First-principles data

[HSE06] BaPtZnAl2 in I4mm: calculated band-gap energy = 0.00 eV